Computed values

In8As (I4/mmm) / DFT-r2SCAN / width of the photon-energy range with hyperbolic dispersion 0.00 eV / average interband contribution to Im(ε) in the 800–2500 nm range 93
LuB2C (Pbam) / DFT-r2SCAN / width of the photon-energy range with hyperbolic dispersion 0.00 eV / average interband contribution to Im(ε) in the 800–2500 nm range 17
ZnPd3Y3 (Cmcm) / DFT-r2SCAN / width of the photon-energy range with hyperbolic dispersion 0.00 eV / average interband contribution to Im(ε) in the 800–2500 nm range 44
Ga5Zn2Mg (Immm) / DFT-r2SCAN / width of the photon-energy range with hyperbolic dispersion 0.00 eV / average interband contribution to Im(ε) in the 800–2500 nm range 99
Zn5Cu6 (Immm) / DFT-r2SCAN / width of the photon-energy range with hyperbolic dispersion 0.00 eV / average interband contribution to Im(ε) in the 800–2500 nm range 36
Pt3SrAs (P4mm) / DFT-r2SCAN / width of the photon-energy range with hyperbolic dispersion 0.00 eV / average interband contribution to Im(ε) in the 800–2500 nm range 31
Ru3Rh5 (Pmm2) / DFT-r2SCAN / width of the photon-energy range with hyperbolic dispersion 0.00 eV / average interband contribution to Im(ε) in the 800–2500 nm range 95
La3B4 (Immm) / DFT-r2SCAN / width of the photon-energy range with hyperbolic dispersion 0.00 eV / average interband contribution to Im(ε) in the 800–2500 nm range 21
YMg2Pt (Cmcm) / DFT-r2SCAN / width of the photon-energy range with hyperbolic dispersion 0.00 eV / average interband contribution to Im(ε) in the 800–2500 nm range 38
Al4Au8Y (I4/mmm) / DFT-r2SCAN / width of the photon-energy range with hyperbolic dispersion 0.00 eV / average interband contribution to Im(ε) in the 800–2500 nm range 49
Zn3Pt2Ge2 (P6_3/mmc) / DFT-r2SCAN / width of the photon-energy range with hyperbolic dispersion 0.00 eV / average interband contribution to Im(ε) in the 800–2500 nm range 36
InCuY4 (P2_1/m) / DFT-r2SCAN / width of the photon-energy range with hyperbolic dispersion 0.00 eV / average interband contribution to Im(ε) in the 800–2500 nm range 35